With DFT (PBEsol), we obtain for YScTa2O8 [P1] a mean bond length at the Sc site for 7-fold coordination of 2.192 angstrom.